When a free-standing graphene sheet with one Se atom on it and a V6 pore (one missing hexagon) whose 6 edge atoms are replaced by O (at the transition state for passing through) is calculated with HSE06-D3(BJ) on r2SCAN+rVV10 geometries, the net spin moment is 2 μB.
When a Br substitutional on O in bixbyite In2O3 (space group Ia-3) (charge +2, spin 1/2, about C1 symmetry, nucleus: O with 4 In at 2.12 to 2.25 Å, 2.69 Å from the atom with the most spin) is calculated with HSE06, the ¹⁷O A-tensor eigenvalue of smallest magnitude is 2.84 MHz, the intermediate-magnitude principal value of the ¹⁷O hyperfine tensor is 3.21 MHz, the ¹⁷O principal hyperfine coupling constant (largest in magnitude) is -28.3 MHz and the core correction A1c to the ¹⁷O Fermi-contact hyperfine coupling is 8.86 MHz.
We ran ωB97X-D3(BJ) on the reactant complex of the gas-phase protolysis WH(CH3O)Cp2 + CH3OH → W(CH3O)2Cp2 + H2 (singlet) and found that its ΔS with respect to the free reactants at 298 K and 1 bar is -146.7 J/(mol K) and its sum of Hirshfeld atomic charges Σq over the fragment from reactant 1 is 0.11 e.
When Si–Si scission by aqueous NH4⁺/HF2⁻ in SiH2(OH)-SiH3 (Si cluster model) (3 further explicit waters, etchant at 1 mol/L, its parts already together, associative path) is calculated with r2SCAN-D4/SMD//B3LYP-D4 (remark: this method missed its lab check), the relative Gibbs energy of the post-reaction complex (25 °C, separated reactants as zero) is -100.0 kJ/mol.
We ran r2SCAN on an In atom (bonded to 6 O; 3.96 Å from the defect) at two interstitial H from a split H2 (charge 0; as one H on metal and a hydroxyl; the metals nearest to either H are Zn at 1.6 Å, In at 2.7 Å, In at 2.8 Å, Zn at 2.8 Å and In at 3.1 Å) in a-InGaZnO (In:Ga:Zn = 2:1:2) (remark: such values missed their lab check, which had only other elements; a learned potential made the glass) and found that its ¹¹⁵In C_Q is -166 MHz and its EFG tensor asymmetry is 0.24.
We ran r2SCAN on a W substitutional on Hf in o-HfO2 (space group Pca21) (net spin 0 μB at charge -4 and 1 μB at charge -5) (remark: one charge is never the lowest (negative U); an unsure charge correction; one charge would lose its carrier to a band; such values missed their lab check) and found that its reorganisation energy λ for q = -4, starting at the q = -5 equilibrium geometry is 0.91 eV, its Huang–Rhys factor S for relaxation in charge state -4 from the geometry of charge state -5 is 29, its ħΩ (charge -4, -4/-5 configuration coordinate) is 24 meV, its ħΩ (charge -5, -4/-5 configuration coordinate) is 24 meV and its free-to-bound emission linewidth at 0 K (hole capture in charge state -5) is 0.48 eV.
We ran r2SCAN on an O atom (bonded to 2 Ga and 2 Zn; 3.06 Å from the defect) at an O vacancy holding two H (charge 0; as two H on metals; the missing O was bonded to 2 Ga and 1 Zn; nearest metals Ga at 1.8 Å, Zn at 2.0 Å, Zn at 3.0 Å, Zn at 3.1 Å and Ga at 3.2 Å) in a-Ga-Zn-O (cation ratio Ga:Zn = 1:1) (remark: such values missed their lab check; a learned potential made the glass; includes a lasting rearrangement of the glass) and found that its C_Q(¹⁷O) is 2.63 MHz and its EFG tensor asymmetry is 0.71.
We ran r2SCAN on an In atom (bonded to 5 O; 3.68 Å from the defect) at an O vacancy holding one H (charge +1; as H on metal; the missing O was bonded to 1 In and 3 Zn; nearest metals Zn at 1.7 Å, Zn at 2.2 Å, In at 2.2 Å, Zn at 2.5 Å and Zn at 3.2 Å) in a-In-Zn-O (cation ratio In:Zn = 1:3) (remark: not checked against measurements; a learned potential made the glass; without the cell's charged background, about 0.2 eV higher per unit of positive charge; with the core hole its sign may differ) and found that its initial-state In 1s core-level shift (CLS) from the mean In binding energy in the defect-free film is -0.08 eV and its defect-induced initial-state shift in the In 1s binding energy of the same atom is 0.03 eV.
We ran ωB97M-V//ωB97X-D3(BJ) on the formation of the YCl(NiPr2)⁺/Cl⁻ ion pair (cation rearranged) in electron collisions with free YCl2(NiPr2) molecules (remark: not checked against measurements) and found that its thermochemical threshold Eth(0 K) is 7.22 eV.
We ran harmonic transition-state theory on rev-vdW-DF2 on the reaction Ru(chd)(CO)2* → Ru(chd)(CO)* + CO* on Al/Ru-terminated RuAl(110) (chd: 1,3-cyclohexadiene) (remark: this method missed its lab check on barriers; no saddle was found on the path) and found that its 200 °C forward rate constant, log10(k/s⁻¹) is 11.8, its 300 °C forward rate constant, log10(k/s⁻¹) is 12.2, its 400 °C forward rate constant, log10(k/s⁻¹) is 12.4 and its log10 of the reverse reaction rate per site in s⁻¹ at unit coverages and 300 °C is 9.6.
When Cu at the Σ9 (114)[1-10] symmetric tilt grain boundary in bcc W (substituting on the most open W site, one solute atom per 0.85 nm²) is calculated with r2SCAN (remark: this method missed its lab check), the dopant or impurity segregation energy, bulk W substitutional site as zero (negative if trapped) is -0.46 eV.
We ran r2SCAN on Cd on Ta's site in ferroelectric LiTaO3 (space group R3c) (remark: this charge state isn't settled) and found that its Cd–O nearest-neighbour bond length for charge +3 is 2.12 angstrom, its Cd displacement from the ideal lattice site, charge state +3 is 0.05 angstrom, its Cd–O nearest-neighbour bond length for charge +2 is 2.08 angstrom, its Cd displacement from the ideal lattice site, charge state +2 is 0.08 angstrom, its Cd–O nearest-neighbour bond length for charge -1 is 2.12 angstrom and its Cd displacement from the ideal lattice site, charge state -1 is 0.03 angstrom.
When monoclinic (P21/c) HfO2 with Lu on 6.25% of the cation sites and compensating vacancies on 1.56% of the O sites (clamped to the polar phase's (111) plane at -2% biaxial strain, in its own lowest orientation, one quasi-random Hf30Lu2O63 cell) is calculated with LDA (remark: not checked against measurements; the monoclinic phase is strongly distorted), the shortest pseudocubic lattice parameter is 4.996 angstrom, the intermediate axis length of the pseudocubic unit cell is 5.098 angstrom and the longest pseudocubic lattice constant is 5.275 angstrom.
When Zn2SnO4 (P4122) with F replacing 3.12% of the O atoms, i.e. 1.5×10²¹ F atoms per cm³ (periodic array of neutral dopants, site beside 3 Zn and 1 Sn, at the undoped r2SCAN lattice, site symmetry 1, no spin-orbit coupling) is calculated with TASK on r2SCAN geometries (remark: not checked against measurements; another form is close in energy, and other methods may prefer it), the Fermi energy measured from the bottom of the conduction band is 1.273 eV.
We ran detailed balance with unit sticking on r2SCAN+rVV10//rev-vdW-DF2 on SiF3I on ZrSi2(021) (axes c < a < b), Si termination (remark: the same calculation in rev-vdW-DF2 missed its lab check on binding energies) and found that its log10 of the desorption rate constant in s⁻¹ at 200 °C is 12.6, its log10 of the desorption rate constant in s⁻¹ at 300 °C is 13.1 and its log10 of the desorption rate constant in s⁻¹ at 400 °C is 13.4.
We ran r2SCAN+rVV10 on one P atom on free-standing monolayer 1H-WSe2 with two Se vacancies, one in each face and as close as they can be (at the transition state for passing through) (remark: bonds of the sheet break open) and found that its net spin moment is 1 μB.